{"formula": "Sr₅S₄Se", "sg": "No. 12", "xc": "HSE", "V/N [Å³/atom]": 28.1}
{"formula": "CrTl₂NaCl₆", "sg": "No. 164", "xc": "r2SCAN+rVV10", "V/N [Å³/atom]": 26.6}
{"formula": "Nb₅HfC₄", "sg": "No. 12", "xc": "r²SCAN", "V/N [Å³/atom]": 13.4}
{"formula": "RhGe4", "sg": "P3121", "xc": "PET-OMat-S (machine-learned potential)", "V/N [Å³/atom]": 18.0}
{"formula": "Zr₂Hf₂MgSr₃Sb₈", "sg": "No. 12", "xc": "GGA-PBEsol", "V/N [Å³/atom]": 28.1}
{"formula": "InAuZr", "sg": "No. 186", "xc": "r²SCAN", "V/N [Å³/atom]": 21.1}
{"formula": "TiHf8", "sg": "P6/mmm", "xc": "r²SCAN", "V/N [Å³/atom]": 21.5}
{"formula": "AcLa₇", "sg": "No. 225", "xc": "r²SCAN", "V/N [Å³/atom]": 37.9}
{"formula": "Au₂PdTi", "sg": "No. 59", "xc": "GGA-PBEsol", "V/N [Å³/atom]": 15.7}
{"formula": "Cd₄MgS₃Se₂", "sg": "No. 8", "xc": "GGA-PBEsol", "V/N [Å³/atom]": 25.5}
{"formula": "chalcopyrite zinc silicon arsenide", "sg": "No. 122", "xc": "r²SCAN", "V/N [Å³/atom]": 21.5}
{"formula": "Ni₂Ti", "sg": "No. 194", "xc": "PET-OMat-S (machine-learned potential)", "V/N [Å³/atom]": 12.5}